β-Si3N4(0001) with 6.0 NH2/nm² and 6.0 NH/nm², band of the symmetric C-H stretch of CH3 bonded to N (3 modes per cell) at the reacting site before the step N-Hf(NH2)(NMe2)2* + NH3 → N-Hf(NH2)2(NMe2)* + HNMe2 (earlier: Hf(NMe2)4 binds at N-H and loses NMe2 as HNMe2, then NH3 replaces the grafted group's NMe2 with NH2, releasing HNMe2), 1.5 nm² cell / PBEsol (remark: not checked against measurements) / surface-normal component of the infrared intensity per cell 61 km/mol
Ir(CH2CHCH2)(CO)3(a) → Ir(CO)3(a) + CH2CHCH2(a) on oxygen-precovered iridium (111) at 7.4 O nm⁻², 1.61 nm² cell / rev-vdW-DF2 (remark: the barrier may be far too high, as the path may not begin at the reactant's lowest pose; a lower path, on which other bonds change too, may exist) / Ir-C bond length in the transition state (breaking bond) 2.48 Å / magnitude of the imaginary vibrational wavenumber at the saddle point, slab kept rigid 136 1/cm / q_ads(TS), net Bader charge -0.43 e / change in forward activation energy on including zero-point energy -0.06 eV